LDA run on Sn2Si6C7Ge (space group R3m) finished: mean density of states in a window of roughly ±0.4 eV centred on EF = 0.101 states/eV per atom
r²SCAN run on Mo11W (space group Immm, #71), neutral molybdenum monovacancy (VMo) (site 2 of 5), 24-atom simulation cell finished: mean density of states in a window of roughly ±0.4 eV centred on EF = 0.635 states/eV per atom
AM05 run on Zr6In4AlGa (space group I4/mmm) finished: mean density of states in a window of roughly ±0.4 eV centred on EF = 0.706 states/eV per atom
HSE06 run on Ru3CoAgAl5 (space group Cm), neutral Al vacancy (next to 2 Ag, 4 Al, 1 Co and 3 Ru), 30-atom cell finished: mean density of states in a window of roughly ±0.4 eV centred on EF = 0.237 states/eV per atom, near-EF spin polarization = -5.51 %, total spin magnetic moment of the cell = 8.746 μ_B, largest single-site spin moment (m_max) = 2.483 μ_B
rVV10 run on Re2Mo3S7Te3 (space group Cm, #8), neutral sulfur antisite on the molybdenum site (SMo) (next to 6 S), 30-atom simulation cell finished: mean density of states in a window of roughly ±0.4 eV centred on EF = 0.328 states/eV per atom
HSE06 run on YPd2Al (space group P63/mmc), neutral Y-on-Al antisite, 32-atom cell finished: mean density of states in a window of roughly ±0.4 eV centred on EF = 0.466 states/eV per atom
r²SCAN run on Mo6BaTe8 (space group R-3, #148) (remark: doubtful: the average over energy may be far from the value at the Fermi level itself, and can even change the other way) finished: mean density of states in a window of roughly ±0.4 eV centred on EF = 0.322 states/eV per atom
HSE06 run on AlMo4Nb5 (space group P4/mmm, #123) finished: mean density of states in a window of roughly ±0.4 eV centred on EF = 0.490 states/eV per atom
BEEF-vdW run on AlZnCu6 (space group P-6m2, #187) finished: mean density of states in a window of roughly ±0.4 eV centred on EF = 0.289 states/eV per atom
vdW-DF-cx run on Al4Co3Rh (space group P4/mmm, #123) finished: mean density of states in a window of roughly ±0.4 eV centred on EF = 0.456 states/eV per atom
r2SCAN+D3(BJ)-ATM+SOC run on Mg2Pt5Au (space group Pbam) finished: mean density of states in a window of roughly ±0.4 eV centred on EF = 0.721 states/eV per atom
r²SCAN run on Si6C5Ge (space group Pm), P substituting for C (site 5 of 5), 5% P finished: mean density of states in a window of roughly ±0.4 eV centred on EF = 0.103 states/eV per atom
r²SCAN run on AuYMg2 (space group F-43m, #216) (remark: doubtful: the k-mesh, or the interpolation on it, may be too coarse) finished: mean density of states in a window of roughly ±0.4 eV centred on EF = 0.458 states/eV per atom
r²SCAN run on Al4Co2CuRu (space group I4/mmm, #139) finished: mean density of states in a window of roughly ±0.4 eV centred on EF = 0.351 states/eV per atom
HSE12+SOC run on AlNb2C MAX phase finished: mean density of states in a window of roughly ±0.4 eV centred on EF = 0.266 states/eV per atom
GGA-PBEsol run on MnPtRhPd6 (space group Cm) (remark: not the ground state) finished: mean density of states in a window of roughly ±0.4 eV centred on EF = 1.333 states/eV per atom, near-EF spin polarization = 17.40 %, largest single-site spin moment (m_max) = 3.675 μ_B, mixing enthalpy with respect to C2/m MnRh2Pd6 and C2/m MnPt2Pd6 = 0.751 meV per atom